Within DFT-r2SCAN, LaPt₆B₂ (P6/mmm) is found to have a maximum phonon frequency ω_max at the Gamma point (no NAC) of 611 cm⁻¹, a min. optical phonon freq. of 80 cm⁻¹ and a frequency of La vibrating in phase with its periodic images of 109 cm⁻¹. Within DFT-r2SCAN, Ta₂Ni₂H₃ (P4̄m2) is found to have a maximum phonon frequency ω_max at the Gamma point (no NAC) of 1303 cm⁻¹, a min. optical phonon freq. of 87 cm⁻¹ and a frequency of H vibrating in phase with its periodic images of 1123 cm⁻¹. NaLu₂CuO₄ (P3̄m1) was studied in DFT-r2SCAN, where its maximum phonon frequency ω_max at the Gamma point (no NAC) equals 706 cm⁻¹, its ν (strongest Raman line) equals 396 cm⁻¹, its scattering efficiency S of the strongest band at Raman shifts above 50 cm⁻¹ equals 54.1 10⁻⁹ per cm and steradian, its combined scattering efficiency of all Raman peaks above 50 cm⁻¹ (longitudinal optical phonons omitted) equals 103.2 10⁻⁹ per cm and steradian and its integrated intensity of the strongest Raman peak relative to the total above 50 cm⁻¹ (LO modes excluded) equals 52 %. LuOBr (P4/nmm) was studied in DFT-r2SCAN, where its maximum phonon frequency ω_max at the Gamma point (no NAC) equals 579 cm⁻¹, its phonon frequency ω of the strongest Raman-active mode with 120 < ω < 400 cm⁻¹ equals 121 cm⁻¹, its differential Raman cross-section per unit volume of the most intense peak between 120 and 400 cm⁻¹ equals 182.1 10⁻⁹ per cm and steradian, its Raman efficiency summed over all non-longitudinal modes between 120 and 400 cm⁻¹ equals 236.1 10⁻⁹ per cm and steradian and its fraction of the full spectrum's integrated Raman intensity due to the strongest line from 120 to 400 cm⁻¹ equals 70 %.